First-principles data

Q: What does PET-OMat-S (machine-learned potential) give for Ni5Pt3Sn8 in #12?
A: The bulk modulus is 116 GPa.

Q: What does r²SCAN give for Zr4TaNbSi4 in #83?
A: The bulk modulus is 162 GPa.

Task: estimate the PET-OMat-S (machine-learned potential) result for YNi2Al2 in I4/mmm.
Answer: bulk modulus 106 GPa

Task: estimate the GGA-PBEsol result for Fe6In2Sn3Pb in Imm2 (remark: not the ground state).
Answer: bulk modulus 110 GPa

Q: What does PET-OMat-S (machine-learned potential) give for Ti8Ru6CuAg in #42?
A: The bulk modulus is 179 GPa.

Q: What does GGA-PBEsol give for Ga3AlB3N7 in #160?
A: The bulk modulus is 236 GPa.

Q: What does r²SCAN give for VMoSi2Ge2 in #39?
A: The bulk modulus is 179 GPa.

Task: estimate the PET-OMAD-S+D3(BJ) (machine-learned potential) result for LiAgAl2S4 in #82.
Answer: bulk modulus 62 GPa